Crystal & System & Functional & Remark & Lowest defect formation energy over all sites, charge state +1 [eV] & Formation energy at the most stable site in charge state -1 (hydride only at charge -1) [eV] \\
\hline
H_i defect in amorphous In-Ti oxide, cation ratio In:Ti = 5:1 & Δμ = 0 relative to ½H$_2$, E$_F$ = CBM, sample 5 with 155 atoms & HISS & a learned potential made the glass; not checked against measurements & -0.71 & 0.42 \\